First-principles data

Mn5Fe2Co3 (P4/mmm), ε_biax = -1% in the (100) plane / PBEsol / cell volume per atom: 10.8 Å³ per atom